Crystal  Functional  Remark  Density of the insulating layer [g cm⁻³]  ε∞ of the gate dielectric
amorphous Sc0.8Al0.2O0.91N0.39 on 4H-SiC  DFT-r2SCAN  a learned potential made the glass  3.43  4.55